DFT results

formula	space group	case	theory	share of the ballistic conductance (layer 1 from the top, Si) [%]	share of the ballistic conductance (layer 2 from the top, Si) [%]	share of the ballistic conductance (layer 3 from the top, Si) [%]	share of the ballistic conductance (layer 4 from the top, Ti) [%]	share of the ballistic conductance (layer 5 from the top, Ti) [%]	share of the ballistic conductance (layer 6 from the top, Si) [%]
TiSi$_{2}$	Cmcm, orthorhombic	unsupported (110) film with a thickness of 1.82 nm, made, 32 atomic layers, symmetric Si termination, as-cut d$_{12}$ = 0.40 Å to the subsurface Si layer, T = 300 K, I ∥ [001], atomic-sphere projection	r²SCAN	3.6	1.9	2.9	10.4	8.1	0.8